Simulation summary

Ti₂ZrMoSe₃S₅ in Cm, No. 8 by r²SCAN => total magnetic moment per atom 0.17 μB per atom
UOSe in P4/nmm by PBEsol+U => total magnetic moment per atom 0.67 μB per atom
U₂O₂Te in I4/mmm, No. 139 by MS-B86bl => total magnetic moment per atom 1.20 μB per atom
(001) rock-salt plutonium antimonide surface, 12.3 Å slab by HSE06 => total magnetic moment per atom 2.50 μB per atom
LaTaGe, (100) film, about 8 Å thick (on the ordered crystal's own axes), with Ce for the outermost La by r²SCAN => total magnetic moment per atom 0.22 μB per atom
vanadium selenide (V₃Se₄) in C2/m, No. 12 by LDA => total magnetic moment per atom 0.28 μB per atom
MnNiSn intermetallic in P6₃/mmc, No. 194, (101̄0) surface plane, 11.2 Å slab by HSE06 => total magnetic moment per atom 1.50 μB per atom
rhodium nickel germanide (Rh₂NiGe) in Fm3̄m, No. 225, (110) surface plane, 6.2 Å slab by vdW-DF-C09 => total magnetic moment per atom 0.32 μB per atom
Nb₄VSn₂ intermetallic in R3̄m, No. 166 by LDA => total magnetic moment per atom 0.14 μB per atom
Fe₂PtPdNi₂ intermetallic in P4/mmm, No. 123, (110) surface plane, 11.1 Å slab by PBEsol => total magnetic moment per atom 1.31 μB per atom
Co2Pt6Ni in Fmmm, (010) surface, 22.5 Å film by r²SCAN => total magnetic moment per atom 0.80 μB per atom
Zr₅FeZn₄ intermetallic in P4/mmm, No. 123 by HSE06 => total magnetic moment per atom 0.05 μB per atom
MnBSi in P21/m, (010) surface, 4.3 Å film by r²SCAN (remark: doubtful) => total magnetic moment per atom 0.41 μB per atom
nickel gallium oxide (NiGaO₃) in R3̄, No. 148, (110) surface plane, 8.0 Å slab by PBEsol => total magnetic moment per atom 0.20 μB per atom
V₂CrPd intermetallic in Ama2, No. 40 by r²SCAN (remark: doubtful) => total magnetic moment per atom 0.14 μB per atom
Ce₂In intermetallic in P6₃/mmc, No. 194, (112̄0) surface plane, 8.1 Å slab by PBEsol => total magnetic moment per atom 0.66 μB per atom
(001) K₂IrCl₂Br₄ surface in C2/m, No. 12, 5.8 Å slab by PBEsol => total magnetic moment per atom 0.11 μB per atom
CoPdNi2 in R3m, (11-20) surface, 7.7 Å film by WC => total magnetic moment per atom 0.88 μB per atom
niobium chromium silicide (NbCrSi) in P6̄2m, No. 189, (101̄0) surface plane, 11.4 Å slab by HSEsol => total magnetic moment per atom 0.39 μB per atom
scandium iron silicide (ScFe₄Si₂) in P4₂/mnm, No. 136 by LDA => total magnetic moment per atom 0.44 μB per atom
CoCuAl intermetallic in P2₁/m, No. 11 by LDA => total magnetic moment per atom 0.42 μB per atom
Fe₄Zn₃ intermetallic, (001) slab, film thickness ~10 Å, {100}-oriented with respect to the parent cubic axes, In in place of the outermost Zn by WC => total magnetic moment per atom 1.20 μB per atom
MnFe₄PtNi₄ intermetallic in P4mm, No. 99, (110) surface plane, 5.4 Å slab by PBEsol => total magnetic moment per atom 1.83 μB per atom
potassium nickel chloride (K₂NiCl₄) in I4/mmm, No. 139, (001) surface plane, 15.0 Å slab by PBEsol+SOC => total magnetic moment per atom 0.09 μB per atom
GdNiO3 in Pnma, (100) surface, 5.5 Å film by HISS => total magnetic moment per atom 1.60 μB per atom
nickel germanide (Ni₅Ge) in C2/m, No. 12, (100) surface plane, 11.0 Å slab by PBEsol => total magnetic moment per atom 0.20 μB per atom
MnCo₄Ni₄ intermetallic, (100) slab, about 11 Å thick, orientation given in the ordered crystal's axes, with platinum in place of the outermost nickel by HSEsol => total magnetic moment per atom 1.61 μB per atom
Hf2CrSi2 in P4/mbm, (100) surface, 6.4 Å film by PBEsol => total magnetic moment per atom 0.47 μB per atom
hafnium vanadium tin sulfide (Hf₂VSnS₈) in P2/m, No. 10, isolated sheet, 1-layer by r2SCAN+D3(BJ) => total magnetic moment per atom 0.08 μB per atom
Mn2Fe5Al in I4/mmm, (100) surface, 5.8 Å film by r²SCAN => total magnetic moment per atom 2.57 μB per atom
potassium europium palladium oxide (KEuPdO₃) in C2/m, No. 12, (100) surface plane, 12.6 Å slab by HISS => total magnetic moment per atom 1.00 μB per atom
copper gold oxide (CuAuO₂) in P6₃/mmc, No. 194, (101̄0) surface plane, 12.9 Å slab by PBEsol => total magnetic moment per atom 0.00 μB per atom